Simulation summary

Crystal & Symmetry & System & Method & Remark & Result \\
\hline
indium monobismuthide (InBi) & P-6m2 & (11-20) face, 15.4 Å thick layer & r2SCAN+SOC & - & E$_{vac}$ − E$_F$ 3.8 eV \\
SrAu2ZnSn & I-4m2 & neutral Sn-on-Au antisite, 25-atom cell, from the pure elements & rev-vdW-DF2 & doubtful: it includes the strain energy of another functional's geometry & defect formation energy 0.4 eV \\
Ba4SiCl4 & C2/m & (110) surface, 13.2 Å film & r2SCAN meta-GGA & - & surface energy γ 0.5 J/m^2 \\
CmCl$_3$ & P6$_3$/m & (10-10) face, 19.1 Å thick layer & GGA-PBEsol & - & electron affinity χ 5.0 eV \\
Pb$_5$CdS$_6$ (lead cadmium sulfide) & C2/m & (100) face, 10.1 Å thick layer & HSE06 hybrid DFT & - & surface energy γ 0.4 J/m^2 \\
TiNb$_2$Si$_6$ (titanium niobium silicide) & C222 & Al-on-Si substitution (next to 4 Nb, 9 Si and 1 Ti), 1/24 substitution & HSE06 hybrid DFT & - & substitution energy E$_{sub}$ 0.3 eV \\
ZrTi$_2$V$_2$N$_5$ (zirconium titanium vanadium nitride) & I4/mmm & (110) face, 4.2 Å thick layer & r2SCAN+rVV10 & - & DOS within ~0.2 eV of E$_F$ 0.732 states/eV per atom \\
copper(II) cyanamide (CuCN$_2$) & Cmcm & (100) face, 7.4 Å thick layer & MS0 & - & E$_{vac}$ − E$_F$ 5.4 eV \\
Ti$_3$VGeSi$_7$ & P2 & neutral Ti vacancy (next to 2 Ge, 8 Si and 4 Ti), 36 atoms per supercell, pure elements as reference & optB88-vdW & doubtful: it includes the strain energy of another functional's geometry & defect formation energy 3.4 eV \\
NaCu$_3$ZrTeSeS$_2$ & Cm & - & r2SCAN meta-GGA & - & bulk modulus 41 GPa \\
Mo-Cr compound MoCr & Fd-3m & (311) face, 3.6 Å thick layer & r2SCAN meta-GGA & doubtful & mean nearest-neighbour distance 2.300 Å; vertical distance between the film's topmost and bottommost nuclei 2.155 Å; minimum interatomic distance 2.182 Å \\
YTaN$_2$O & Pmc2$_1$ & (010) face, 12.2 Å thick layer & HSE06 hybrid DFT & - & mean nearest-neighbour distance 2.020 Å; vertical distance between the film's topmost and bottommost nuclei 10.65 Å; minimum interatomic distance 1.891 Å \\
KGaPH & P3m1 & As-on-P substitution, 11.1% As substitution & GGA-PBEsol & - & calculated largest energy gap near the Fermi level 1.763 eV; calculated HOMO-LUMO energy gap ΔE$_{HL}$ 1.763 eV \\
Pb$_2$SnS$_3$ (lead tin sulfide) & Immm & (001) face, 6.2 Å thick layer & TASK & - & E$_{vac}$ − E$_F$ 3.1 eV \\
platinum(IV) selenide (PtSe$_2$) & R-3m & two-dimensional (2D) nanosheet, 1-layer-thick film & optB88-vdW & - & valence band maximum below the vacuum level 5.8 eV \\
Ca-Pt-In-Al compound Ca$_2$Pt$_3$InAl$_4$ & P-4m2 & Hg-on-In substitution, 1/4 substitution & BEEF-vdW & - & DOS within ~0.4 eV of E$_F$ 0.489 states/eV per atom \\
NaLi$_2$AgI$_4$ (sodium lithium silver iodide) & I-42m & - & GGA-PBEsol & - & elastic tensor component C$_{13}$ 15.98 GPa; elastic tensor component C$_{33}$ 19.28 GPa; elastic tensor component C$_{44}$ 5.47 GPa; Hill-averaged Poisson ratio 0.405; longitudinal sound velocity v$_l$ (polycrystalline) 2.379 km/s; S-wave velocity of the polycrystalline material 0.949 km/s \\
MgGaAs (magnesium gallium arsenide) & C2 & (001) face, 15.0 Å thick layer & r2SCAN meta-GGA & - & E$_{vac}$ − E$_F$ 3.3 eV \\
IrIn$_8$O$_8$ (iridium indium oxide) & I4/mmm & neutral Ir antisite on the In site (site 1 of 2), 34 atoms per supercell, pure elements as reference & r2SCAN+D3(BJ)-ATM & doubtful: it includes the strain energy of another functional's geometry & defect formation energy 4.6 eV \\
HfCuSi$_2$ (hafnium copper silicide) & P4/nmm & - & DFT-LDA & - & DOS within ~0.2 eV of E$_F$ 0.394 states/eV per atom \\
MgCdCuZn$_3$O$_6$ & P3 & - & AM05 & doubtful: it includes the strain energy of another functional's geometry & ΔH$_f$ -1.4 eV/atom \\
Au-Ga compound Au$_2$Ga$_5$ & - & film with its surfaces parallel to the (001) planes, with a thickness of about 10 Å, orientation given in the ordered crystal's own axes & GGA-PBEsol & - & length of lattice vector a 6.886 Å; cell length b 8.151 Å; mean nearest-neighbour distance 2.564 Å; vertical height h between the lowest and highest atoms 8.065 Å \\
Pu-Ta-Rh compound PuTa$_2$Rh$_9$ & P-3m1 & - & r2SCAN meta-GGA & - & ΔH$_f$ -0.6 eV/atom \\
nickel monoselenide (NiSe) & R-3m & - & optB86b-vdW & - & DOS within ~0.2 eV of E$_F$ 0.744 states/eV per atom; ⟨v$_F$⟩ 4.158 10⁵ m/s \\